First-principles data

cadmium diarsenide (I4122) (-1.6% uniaxial strain along [110]) was studied in PBEsol, where its mean atomic volume equals 24 Å³ per atom. InMnGaF6 (P312) (-1.5% biaxial strain in the (0001) plane) was studied in PBEsol, where its lowest optical phonon frequency at Γ (imaginary shown as negative) equals 54.90 cm-1.